clean TiN(100), reaction Mn(EtCp)2 → C14H17Mn* + H* (by C-H scission, on the surface's metal atoms; Mn(EtCp)2 = bis(ethylcyclopentadienyl)manganese), surface cell area 1.16 nm² / r2SCAN+rVV10 (remark: this method missed its lab check on barriers; crowded by its periodic images; the adsorbed molecule has a nearly broken bond) / activation barrier (from the adsorbed state): 0.55 eV